Computed values

r2SCAN+rVV10 run on CaScInTeSe6 (space group C2) finished: enthalpy of formation = -1.09 eV/atom